Calculated properties

optB88-vdW//rev-vdW-DF2 run on decomposition of adsorbed Ta(CH3)2Cl to adsorbed Ta(CH3)2 and adsorbed Cl on the nitrogen-terminated (10-11) face of ε-TaN (remark: this method puts whole depositions too far uphill) finished: reaction energy with each species adsorbed separately = -0.40 eV
DLPNO-CCSD(T)/CBS//B3LYP-D4 plus ωB97M-V/SMD solvation run on breaking of the Si-O bond in a cluster model of SiO2, Si(OH)F2-OSiH3, on reaction with H3PO4 in the aqueous phase, with 3 extra explicit water molecules and 1 M etchant, via an associative route (remark: this method missed its lab check) finished: largest free energy barrier at 25 °C measured from the reactants or any preceding minimum = 58.6 kJ mol⁻¹, log10 of the pseudo-first-order Eyring rate constant per bond in s⁻¹ at 25 °C and 1 mol/L etchant = 2.5
r2SCAN+rVV10 run on the coincidence interface of Si-terminated NiSi2(111) with Ti-terminated TiN(111), matched at 7:12 surface cells, rotated by 10.9°, TiN strained by -2.8% and -2.8% (remark: the same calculation in r2SCAN missed its lab check; an idealized interface) finished: work of adhesion = 3.93 J/m^2, interfacial work of separation, each face keeping its own interfacial atoms = 3.93 J/m^2
r2SCAN+rVV10 run on Al,Gd-codoped polar orthorhombic (Pca2_1) ZrO2 with Al on 3.12% and Gd on 3.12% of the cation sites and compensating vacancies on 1.56% of the O sites, σ = 0, Zr30AlGdO63 SQS (one configuration), lowest path found for P reversal of 32 f.u., no constraint on the path (remark: 4f levels left out) finished: volume per cation site at the transition state = 34.16 Å³, calculated Eg (at the transition state) = 4.34 eV
HSE06-D3(BJ)//r2SCAN+rVV10 run on amorphous SiO2 with 4.1 OH per 100 Å² of surface, reaction Ru(tmm)(CO)3 → Ru(tmm)(CO)2* + CO (Ru(tmm)(CO)3 = tricarbonyl(trimethylenemethane)ruthenium) at a full inhibitor layer of HCOOH (bound by HCOOH + OH* → CHO2* + H2O; 4.1 per nm²), A = 1.45 nm² per cell (remark: not checked against measurements; an unconfirmed saddle; one patch of a glass that a learned potential made; the slab has a lower form) finished: transition-state energy relative to the separated reactants = 1.27 eV, activation barrier from the adsorbed state = 1.86 eV, transition-state energy difference between the inhibited and uninhibited surfaces (inhibited − uninhibited, each at its best site) = 0.33 eV
LDA run on titanium-doped ZrO2 in the polar Pca2_1 phase, Ti on 6.25% of cation sites, in-plane lattice fixed to the polar phase's (001) plane at -1% biaxial strain, most stable orientation of this phase, one Zr30Ti2O64 special quasirandom structure (remark: not checked against measurements) finished: pseudocubic lattice parameter, shortest axis = 4.945 Å, intermediate axis length of the pseudocubic unit cell = 5.048 Å, largest pseudocubic lattice parameter = 5.149 Å
r2SCAN + SOC + a Boltzmann size-effect model run on D0a MoNi3, orientation-averaged, single crystal, fully diffuse surfaces, a < b (remark: not checked against measurements; its bulk resistivity comes from a calculation that missed its lab check) finished: film resistivity ρ at t = 5 nm, T = 295 K = 61.7 uOhm cm, film resistivity ρ at t = 10 nm, T = 295 K = 50.0 uOhm cm, film resistivity ρ at t = 20 nm, T = 295 K = 44.2 uOhm cm, film resistivity ρ at t = 50 nm, T = 295 K = 40.9 uOhm cm
r2SCAN+rVV10 run on O-deficient orthorhombic Pca2_1 Hf0.75Zr0.25O2 with uncompensated vacancies on 4.69% of the O sites, fully relaxed Hf24Zr8O61 supercell, one special quasi-random structure finished: mean Born effective charge on Hf atoms = 5.27 e, mean Born effective charge on Zr atoms = 4.74 e, mean Born effective charge on O atoms = -2.69 e
vdW-DF2 run on acetic acid adsorbed on TiN(111), with a full layer of O in the places of the next N, coverage 1.08 per nm², reacted: split into C2H3O2 (on Ti) and H (on O), 1 O-H bond opened (remark: not checked against measurements; an idealized termination; other products may be lower) finished: energy change on reactive adsorption of the gas-phase molecule (negative if exothermic) = -1.73 eV
r2SCAN ΔSCF on HSE06 geometries run on a-HfO2/a-InGa3Zn2O8 stack, In atom (bonded to 5 O at 2.06 to 2.22 Å; 2.2 Å from the defect's centre; 1.0 Å into the amorphous InGa3Zn2O8 from the interface) at an O vacancy (charge +2; 2.5 Å into the amorphous InGa3Zn2O8 from the interface) in a stack (remark: atoms' shifts narrowly missed their lab check; one small model of the interface; includes a wider rearrangement of the stack) finished: ΔEB(In 3d) relative to the same atom in the defect-free system = 0.80 eV
HSE06 run on a Si vacancy near the interface of pseudomorphic Si0.75Ge0.25 on Si(001), 7.6 Å into the Si0.75Ge0.25 from interface 1, at a site bonded to 1 Ge + 3 Si (remark: one site in one model; this method missed its lab check) finished: Hubbard U of the defect level, U_eff, with q = +1 as the middle charge state = 0.06 eV, Hubbard U of the defect level, U_eff, with q = 0 as the middle charge state = 0.71 eV, Hubbard U of the defect level, U_eff, with q = -1 as the middle charge state = 0.18 eV
ωB97X-D3(BJ) run on gaseous InCl2(OPh)⁻, doublet, anion of: dichloro(phenoxo)indium finished: Hirshfeld spin population on the phenoxo ligand = 0.10
r2SCAN+rVV10 run on S impurity replacing O at the 180° DW on (010) in the polar o-phase (Pca2_1) of Hf0.5Zr0.5O2, Pbca-like wall with tetragonal mode reversed and polar layers in registry, layered cation order along c, q = 0, defect at (0.25, 0.75, 0.25) in the nonpolar parent cell, 3-fold coordinated O site, one defect per 53 Å² of wall, wall motion with O passing through the cation plane (remark: not checked against measurements) finished: barrier to the wall stepping through the defect in the more favourable direction = 0.655 eV, Ea for the wall step through the defect, harder direction = 0.672 eV, largest overall uphill energy for the domain wall to get past the defect, easier of the two directions = 0.801 eV, overall DW propagation barrier across the defect site (harder direction) = 0.802 eV, clean-wall barrier for an equal wall area = 0.743 eV
B2GP-PLYP-D3(BJ)//ωB97X-D3(BJ) run on gaseous SiH4, name: silane (remark: not checked against measurements) finished: AIE (cation rearranges) = 10.85 eV
HISS run on Sn on In's site with added H near the interface of amorphous HfO2 on amorphous In3GaZn2O8, 1.5 Å into the amorphous In3GaZn2O8 from interface 1 (remark: one site in one model; one charge is only metastable; the same calculation in HSE06 missed its lab check) finished: (+2/+1) charge transition level above the VBM of amorphous In3GaZn2O8 = 3.25 eV
ωB97M-V/C-PCM//B3LYP-D4 run on aqueous cleavage of the Si-N bond of Si(OH)3-NHSiH3 (a cluster model of silicon nitride) by water (helped by acetic acid), with 3 extra explicit water molecules and 1 M etchant, via an associative route (remark: this method missed its lab check; in ωB97M-V/SMD it lies below a neighboring minimum, so is no barrier from that side) finished: ΔG(separated reactants → TS2) at 25 °C (H transfer) = 21.6 kJ mol⁻¹
HSE06 on r2SCAN+rVV10 geometries run on polar orthorhombic (Pca21) ZrO2 with La on 3.12% of the cation sites, Ga on 3.12% of the cation sites and compensating vacancies on 1.56% of the O sites, stress-free, one quasi-random Zr30LaGaO63 cell, uniform polarization reversal with the polar and spacer layers swapping roles finished: calculated Eg (at the transition state) = 5.05 eV
LAK on r2SCAN geometries run on amorphous gallium-zinc oxide (1:1 Ga:Zn), Ga atom (bonded to 4 O; 2.84 Å from the defect) at interstitial H (charge -1; as a hydroxyl; nearest metals Ga at 2.4 Å, Zn at 2.4 Å, Ga at 2.7 Å, Ga at 2.8 Å and Ga at 2.8 Å) (remark: such values missed their lab check; a learned potential made the glass; metals trap two of the electrons, and in HSE06 such forms are almost never as stable as charge +1; includes a lasting rearrangement of the glass; the sign means little, as η is near 1) finished: quadrupole interaction constant C_Q of the ⁷¹Ga nucleus = -9.8 MHz
r2SCAN ΔSCF on HSE06 geometries run on SiO2 on Si(001) (model 3), Si atom (bonded to 3 Si at 2.35 to 2.49 Å; 2.0 Å from the defect's centre; 7.8 Å into the Si from the interface) at a Si vacancy (charge 0; 8.8 Å into the Si from the interface) in a stack (remark: atoms' shifts narrowly missed their lab check; one small model of the interface; the frozen core made Si's shifts 12% too large in test molecules; not converged with the cell's size) finished: Si 2p binding energy shift with respect to the average in the interior of defect-free silicon = -0.05 eV
r2SCAN on r2SCAN+rVV10 geometries run on RuAl(110) (clean surface), O atom (bonded to C; one of 2 alike) of intact adsorbed W(CO)6, surface coverage 1.00 nm⁻² (remark: at best metastable, as a reacted form is lower) finished: O Bader charge (ground state) = -1.11 e
optB88-vdW//rev-vdW-DF2 run on reaction Co(cyclo[C(CHCH3)CHCHCHCH])(EtCp)* → Co(EtCp)* + cyclo[C(CHCH3)CHCHCHCH]* on Al/Co-terminated CoAl(110) (remark: this method puts whole depositions too far uphill) finished: reaction energy with each species adsorbed separately = -1.26 eV
LAK on r2SCAN geometries run on low-density a-InGaZnO4 model with ρ = 4.75 g·cm⁻³, O atom (bonded to 1 In and 2 Ga; 3.25 Å from the defect) at interstitial H (charge +1; as a hydroxyl; nearest metals Ga at 2.5 Å, Ga at 2.7 Å, In at 2.8 Å, Ga at 3.3 Å and Ga at 3.9 Å) (remark: such values missed their lab check; a learned potential made the glass; includes a lasting rearrangement of the glass) finished: ¹⁷O quadrupolar coupling constant C_Q = 4.41 MHz
HSE06 on r2SCAN geometries run on a-In–Ga–Zn–O with cation ratio In:Ga:Zn = 2:1:2, In atom (bonded to 5 O; 2.78 Å from the defect) at interstitial H (charge +1; as a hydroxyl; nearest metals In at 2.5 Å, Zn at 2.7 Å, In at 2.8 Å, Ga at 2.9 Å and In at 3.1 Å) (remark: such values missed their lab check, which had only other elements; a learned potential made the glass) finished: ¹¹⁵In quadrupolar coupling constant C_Q = 238 MHz
PBEsol run on a single Mo adatom at a B step (with a triangular microfacet) of Ir(111) finished: relative energy of the lower-edge step site (terrace = 0) = -1.002 eV